Calculated properties

wurtzite aluminium nitride [P6$_{3}$mc, #186], complex formed by a scandium-for-aluminum substitution and a magnesium-for-aluminum substitution (Sc$_{Al}$–Mg$_{Al}$), charge 0, spin 1/2, about Cs symmetry; DD-PBE0 on HSE06 geometries; net spin on all the Al atoms: -0.01 electrons; net spin on all the Mg atoms: 0.02 electrons; net spin on all the N atoms: 0.98 electrons; net spin on all the Sc atoms: 0.01 electrons